DFT results

## Ti-Sn compound Ti₅Sn₂ (C2/m), Nb on the Ti site (NbTi) (site 1 of 3), sublattice concentration 1/20
r2SCAN results
lattice constant a: 9.740 Å
lattice constant b: 3.784 Å
lattice constant c: 6.937 Å
mean distance from the doped site to its 12 nearest neighbours: 2.943 Å
change in volume per atom: 0.210 %

## Ba1 Ge1 O6 Os1 (11-20) (P312), t_film = 5.2 Å
HSE06 results
mean distance to the nearest neighbour: 1.875 Å
distance between the film's outermost nuclei: 6.311 Å
shortest distance between two atoms: 1.652 Å

## La-Ag-Zn compound LaAg₉Zn₃ (P-1), neutral Zn on the Ag site (ZnAg) (14-fold site), 26-site supercell
r2SCAN results
density of states within about 0.4 eV of the Fermi level: 0.384 states/eV per atom

## scandium arsenide (Sc₂As) (P4/nmm)
PBEsol results
bulk modulus: 92 GPa

## Sr-Cu compound Sr₅Cu₃ (Fmmm), Au on the Cu site (AuCu) (site 3 of 3), sublattice concentration 1/12
r2SCAN results
density of states within about 0.4 eV of the Fermi level: 0.664 states/eV per atom

## Cr1 I1 Se1 (Pmmn), 2D slab, 2-layer slab
HSE06 results
ionization potential: 6.0 eV

## CaThI6 (C2/m), sheet, 3 layers
rVV10 results
ionization potential: 6.4 eV

## titanium copper sulfide (TiCu₃S₄) (P-43m), neutral Cu self-interstitial (Cuᵢ), 32-atom cell, chemical potentials of the pure elements
r2SCAN results
remark: doubtful: it includes the strain energy of another functional's geometry
defect formation energy: -0.5 eV

## Hf-W-Fe compound HfW₂Fe₉ (R-3m), neutral W vacancy defect (VW), 36-site supercell
PBEsol results
density of states within about 0.4 eV of the Fermi level: 1.218 states/eV per atom
spin polarisation near the Fermi level: -4.16 %
net spin moment of the cell: 29.73 μB
largest spin moment on one atom: 1.587 μB

## indium gallium antimonide (In₂GaSb₃) (P2₁), Al on the Ga site (AlGa), sublattice concentration 1/4
r2SCAN results
lattice constant a: 4.517 Å
lattice constant b: 7.455 Å
lattice constant c: 11.97 Å
mean distance from the doped site to its 4 nearest neighbours: 2.688 Å
change in volume per atom: 0.086 %

## lithium borocarbide (LiBC) (P6₃/mmc)
vdW-DF-cx results
calculated smallest direct gap: 1.379 eV

## hexagonal BaBr2 (P-62m), (10-10) surface, 7.3 Å film
r2SCAN results
mean distance to the nearest neighbour: 3.173 Å
distance between the film's outermost nuclei: 7.217 Å
shortest distance between two atoms: 3.097 Å